Computed values

* monoclinic Zr₅SnSb₂ (space group C2/c, no. 15), neutral zirconium vacancy (site 1 of 3), relative to the pure elements, supercell of 32 atoms: r2SCAN formation energy 1.7 eV
* YbAl3 (space group Pm-3m), (311) surface, 7.6 Å film: MS-B86bl work function 3.4 eV
* rhombohedral Zn₅S₂SeTe₂(112̄0) (space group R3m, no. 160), slab thickness = 4.0 Å: LDA (remark: doubtful: it includes the strain energy of another functional's geometry) surface energy 0.3 J/m2
* tetragonal MgTi₂Nb(110) (space group P4/mmm, no. 123), slab thickness = 11.7 Å: LDA theoretical band gap 0.0 eV